aqueous-phase reaction between Si(OH)(CH3)(SiH3)2 and HF forming SiF(OH)(CH3)(SiH3) and SiH4, non-ionized species at 1 mol·L⁻¹ in pure water, solvent not modeled explicitly | r²SCAN-D4/SMD//B3LYP-D4 (remark: checked against only a few measurements; the continuum hydrates HF too weakly) | ΔG of reaction (25 °C) -148.6 kJ mol⁻¹
a-GaZnO (Ga:Zn = 5:1), O vacancy holding two H (charge +1; as one H on metal and a hydroxyl; the missing O was bonded to 3 Ga; nearest metals Ga at 1.8 Å, Ga at 1.9 Å, Ga at 2.3 Å, Zn at 2.8 Å and Ga at 3.0 Å) | r2SCAN meta-GGA (remark: not checked against measurements; a learned potential made the glass; this form is never the stable one in HSE06) | second-moment width √M_2 of the full In, Ga and H ESR hyperfine envelope 115.2 mT | root-mean-square width of the entire electron spin resonance spectrum arising from indium, gallium and hydrogen hyperfine interactions (neglecting the nucleus that broadens it most) 5.7 mT | participation ratio (PR) of the spin density as a fraction of a roughly 170-atom cell 0.027
(0001) plane of graphite, one impact of a neutral 56 eV Ar atom, incident along the normal, on a line that passes 0.70 Å from C at the top and 0.72 Å from C at the top, slab at 0 K | r²SCAN molecular dynamics (remark: the total energy wasn't well conserved; one trajectory, not a mean) | maximum recoil energy E_r,max of C slab atoms 8.98 eV
silicon (100)-(2×1) with a single bromine on each dimer atom, etch step (*Si)2SiBr2 + F(g) → (*Si)SiBr2F + *Si• (F• breaking the Si-Si back bond; once the site has reacted with 1 Br2), cell area 1.18 nm² | r²SCAN+rVV10 (remark: includes the strain of a crowded layer; its electronic state is in doubt; one ligand starts as a bridge to another atom; other bonds change too) | change in zero-point energy from the separated reactants to the product 0.06 eV
wurtzite GaN in P63mc, Se on N's site, charge +1, no free-carrier scattering, averaged over directions | HSE06 (partly with r²SCAN force constants) + T-matrix and Boltzmann transport (remark: the same calculation in r2SCAN missed its lab check on dopants that give free carriers; the defect's scattering is probably a little low) | phononic thermal conductivity at 300 K with 1 × 10¹⁷ defects per cubic centimeter 238 W/m-K | phonon thermal conductivity at 300 K and a defect density of 1 × 10¹⁸ cm⁻³ 234 W/m-K | k_L (300 K, defect conc. 1e19 cm⁻³) 206 W/m-K | κ_L at 300 K with 1 × 10²⁰ defects/cm³ 123 W/m-K | 300 K lattice thermal conductivity at a defect density of 1E21 cm-3 48.5 W/m-K
Heusler ScNi2Sn in Fm-3m, r2SCAN structure | LAK + Boltzmann transport with a constant relaxation time (remark: the same calculation in r2SCAN missed its lab check on Hall coefficients for a constant mean free path) | ordinary Hall coefficient R_0 in the weak-field limit at 295 K (negative for electron-like carriers) 3.41 ×10⁻¹⁰ m³/C
reaction Ru(CH2C(CH)CH2)* → Ru* + CH2C(CH)CH2* on Ru/Si-terminated CsCl-type RuSi(110) | RPBE//rev-vdW-DF2 | E_a from the adsorbed reactant 1.80 eV
amorphous In-Ga-Zn oxide (In:Ga:Zn = 2:1:2), O atom (bonded to 4 In and 1 Zn; 3.53 Å from the defect) at an O vacancy holding one H (charge +1; as H on metal; the missing O was bonded to 2 Ga and 1 Zn; nearest metals Ga at 1.8 Å, Zn at 2.1 Å, Ga at 2.3 Å, Zn at 2.9 Å and In at 3.2 Å) | HSE06 on r²SCAN geometries (remark: such values missed their lab check; a learned potential made the glass; the sign means little, as η is near 1) | C_Q(¹⁷O) 1.83 MHz
Si-N bond breaking in silicon nitride (modeled by the cluster Si(NH2)2F-NHSiH3) by H2O with assistance from 1,2-ethanediamine in aqueous solution, associative attack at 1 molar etchant, with 3 more water molecules included explicitly | LC-ωPBE-D3(BJ)/SMD//B3LYP-D4 (remark: this method missed its lab check) | relative Gibbs energy of the pre-reactive complex (25 °C, separated reactants as zero) 22.0 kJ mol⁻¹ | ΔG‡(TS1) vs. separated reactants (Si–O formation, 25 °C) 48.7 kJ mol⁻¹ | free-energy difference at 25 °C (first intermediate, an adduct, minus separated reactants) 29.0 kJ mol⁻¹ | ΔG of TS2 vs. separated reactants (H transfer, 25 °C) 33.1 kJ mol⁻¹ | Gibbs free energy of the second intermediate (adduct) relative to the separated reactants at 25 °C 11.2 kJ mol⁻¹ | ΔG‡ for H transfer via TS3 measured from the separated reactants at 25 °C 25.7 kJ mol⁻¹
low-density amorphous structure of InGaZnO4 at 5.24 grams per cubic centimetre, Ga atom (bonded to 4 O; 2.54 Å from the defect) at interstitial H (charge -1; as a hydroxyl; nearest metals Ga at 2.5 Å, In at 2.8 Å, Zn at 3.1 Å, Ga at 3.2 Å and Zn at 5.4 Å) | r2SCAN meta-GGA (remark: not checked against measurements; a learned potential made the glass; it may ionize in a larger cell; metals trap two of the electrons, and in HSE06 such forms are almost never as stable as charge +1; includes a lasting rearrangement of the glass; without the cell's charged background, about 0.2 eV higher per unit of positive charge; with the core hole its sign may differ) | initial-state contribution to the Ga 1s binding energy shift from the average over Ga atoms in the defect-free film 0.67 eV | initial-state gallium 1s core-electron binding energy minus that of the same atom without the defect 0.39 eV
the reaction CH3* → CH2* + H* on Sc/Si-terminated ScSi(010) (axes c < a < b) | optB88-vdW//rev-vdW-DF2 (remark: not checked against measurements; the program warned about an electronic state) | Δ_rE for separately adsorbed species 0.62 eV
a-HfO2 slab with 6.7 surface OH per nm², methoxo(methyl)bis(methylcyclopentadienyl)hafnium adsorbed on a full inhibitor layer of acetic acid (bound by AcOH + OH* → C2H3O2* + H2O; 6.7 per nm²), less one molecule per cell,, A = 1.19 nm², P = 10 Pa | transition-state theory on r²SCAN+rVV10 (remark: not checked against measurements; one patch of a glass that a learned potential made; with estimated vibrations) | log10 of the equilibrium fractional coverage by the intact molecule at 250 °C, ignoring reactions -8.6
the gas-phase ion-pair formation e⁻ + IrF(NH2) → IrF⁺ + NH2⁻ + e⁻ | ωB97M-V//ωB97X-D3(BJ) (remark: not checked against measurements; a ground state's spin is unsure) | thermodynamic threshold (T = 0 K) 12.29 eV
the (10-14) twin boundary in corundum Al2O3 | DFT (PBEsol) (remark: not checked against measurements) | grain boundary energy 1.783 J m-2
surface reaction SiF2CH3(a) → CH3(a) + SiF2(a) over Ni-terminated Ni2Si(100) (δ phase, axes b < a < c) | r²SCAN+rVV10//rev-vdW-DF2 (remark: the same calculation in rev-vdW-DF2 missed its lab check; no saddle was found on the path) | barrier along the proposed path, relative to the adsorbed reactant 0.61 eV
rhombohedral perovskite LaAlO3, substitutional As impurity at the Al site, chemical potentials referenced to the elemental phases | rev-vdW-DF2 with HSE06 band edges (remark: not checked against measurements) | formation energy for E_F in the middle of the band gap 6.11 eV | stable charge state q at midgap E_F 2 e
gas-phase reaction [Cu(NH2)]2 → 2 Cu(NH2) | a collision-limit estimate on PBE0-D3(BJ) (remark: not checked against measurements) | log10 of an upper bound on the high-pressure rate constant in s⁻¹ at 200 °C -7.0 | log10 of an upper bound on the high-pressure rate constant in s⁻¹ at 300 °C -2.6 | log10 of an upper bound on the high-pressure rate constant in s⁻¹ at 400 °C 0.5
(Y, Gd)-codoped ZrO2 in the antipolar Pbca structure (6.25% and 6.25% cation substitution, respectively, with compensating vacancies at 3.12% of O sites), zero external stress, random alloy modelled by one Zr28Y2Gd2O62 SQS | r²SCAN+rVV10 | volume per cation 34.42 Å³
a-GaZnO (Ga:Zn = 1:1), O atom (neighbours Ga at 1.80 Å (which has 4 O), Ga at 1.86 Å (3 O), Zn at 2.03 Å (5 O); 3.07 Å from the defect) at an O vacancy (charge +1; the missing O was bonded to 2 Ga and 1 Zn; nearest metals Ga at 1.7 Å, Ga at 2.9 Å, Zn at 3.0 Å, Ga at 3.0 Å and Ga at 3.7 Å) | r2SCAN meta-GGA (remark: not checked against measurements; a learned potential made the glass; this form is never the stable one in HSE06) | ¹⁷O isotropic hfcc -53.3 MHz | ¹⁷O hyperfine principal value (smallest in magnitude) -43.9 MHz | ¹⁷O hyperfine principal value (intermediate in magnitude) -44.4 MHz | ¹⁷O hyperfine coupling A_zz (largest-magnitude principal value) -71.6 MHz
Ge(100)-(2×1), with one H on each dimer atom, reaction SnCl4 → SnCl3* + Cl*, 1.28 nm² cell, gas at 10 Pa | transition-state theory on r²SCAN+rVV10 (remark: this method missed its lab check on sticking probabilities; a lower path may exist; with estimated vibrations) | log10 of the prefactor of the reaction from the adsorbed state in s⁻¹ at 250 °C 12.3 | common logarithm of the forward reaction rate coefficient (per second, from the adsorbed state) at 250 °C -2.0
CH3CC adsorbed on Ru(0001) precovered with 9.8 O per nm², 1.02 nm² cell | rev-vdW-DF2 | net Bader charge of the adsorbate -0.40 e | work-function difference between the surface with and without the adsorbate -0.68 eV | top harmonic vibrational frequency of the adsorbed species 3040 cm^-1
hydrolytic Si–N scission by the acid H3O⁺(aq) in a Si(NHSiH3)2(NH2)-NH2 cluster representing silicon nitride, 3 additional explicit waters, etchant concentration 1 mol/L, associative mechanism, alternative to the lowest-energy path located | ωB97M-V/C-PCM//B3LYP-D4 (remark: this method missed its lab check; ωB97M-V's Si-N barriers are far below those from measured etch rates) | largest free energy barrier at 25 °C measured from the reactants or any preceding minimum 20.9 kJ mol⁻¹
ScAl7N8 in Cm, substitutional In impurity at the Al site, chemically ordered alloy, 2a site, 4 N neighbors, mean bond length 1.91 Å | G0W0@r²SCAN + r²SCAN relaxation energies (remark: a charge may not be stable; the host's gap may be too narrow; not converged with the cell's size; not checked against measurements) | (0/-) charge transition level above the VBM 5.51 eV | (-/2-) charge transition level above the VBM 5.48 eV
pair of neutral Ba and La atoms in vacuum, lowest-energy state found, classical scattering from the repulsive branch, as a function of c.m. collision energy | scalar-relativistic PBE0 (remark: not checked against measurements) | diffusion cross section at 100 eV 6.72 Å² | diffusion cross section at 300 eV 4.09 Å² | diffusion cross section at 1000 eV 2.17 Å² | diffusion cross section at 3000 eV 1.15 Å²